First-principles data

Formula & System & Functional & Remark & Result \\
\hline
the first intermediate in the aqueous cleavage of the Al-N bond of Al(NH2)2(NH3)-NHAl(NH2)2(NH3) (a cluster model of AlN) by F⁻ & 3 further explicit waters, etchant at 1 mol/L, a path on which the metal first binds the new group; at this point: with the bond whole and a new group other than water on the metal & ωB97M-V/SMD//B3LYP-D4 & - & Al-N WBO (bond to leaving group) 0.45; central Al atomic charge (IAO) 1.36 e; leaving-nitrogen IAO charge -1.02 e; Wiberg bond order of the new Al–F bond 0.40 \\
the second transition state in the aqueous oxidation of the Al-N bond of AlCl2(H2O)-NH2 (a cluster model of AlN) by H2O2 & 3 further explicit waters, etchant at 1 mol/L, multistep oxidation; at this point: N-O forms, Al-N breaks, O-O breaks and 2 H transfers & ωB97M-V/SMD//B3LYP-D4 & probably too high, as this functional overestimates saddles with a long O-O bond & Al-N WBO (bond to leaving group) 0.11; central Al atomic charge (IAO) 1.20 e; leaving-nitrogen IAO charge -0.65 e \\
1st TS of Al-N scission in AlN wet etching (etchant H$_{3}$PO$_{4}$, water solvent, cluster model AlF$_{2}$(H$_{2}$O)-NHAl(OH)$_{2}$(H$_{2}$O)) & 3 further explicit waters, etchant at 1 mol/L, a path on which the metal first binds the new group; at this point: Al-O forms & ωB97M-V/SMD//B3LYP-D4 & - & Al-N WBO (bond to leaving group) 0.49; central Al atomic charge (IAO) 1.55 e; leaving-nitrogen IAO charge -1.04 e; Al-O Wiberg bond order (forming bond) 0.12 \\